First-principles data

Crystal	Space group	Method	Result
BaSe2F10	C2/c, No. 15	r²SCAN+rVV10	mean Bader basin volume V_Bader of Ba 22.7 Å3; mean Bader basin volume V_Bader of Se 11.7 Å3; mean Bader basin volume V_Bader of F 13.5 Å3
La4GeSb2	I-42d	r²SCAN+rVV10	mean Bader basin volume V_Bader of La 25.4 Å3; mean Bader basin volume V_Bader of Ge 36.0 Å3; mean Bader basin volume V_Bader of Sb 41.1 Å3
MnNi3Ga	C2/c	r2SCAN meta-GGA	mean Bader basin volume V_Bader of Mn 10.4 Å3; mean Bader basin volume V_Bader of Ni 11.9 Å3; mean Bader basin volume V_Bader of Ga 11.9 Å3
palladium silicide	Pnma, No. 62	r2SCAN meta-GGA	mean Bader basin volume V_Bader of Pd 16.0 Å3; mean Bader basin volume V_Bader of Si 10.6 Å3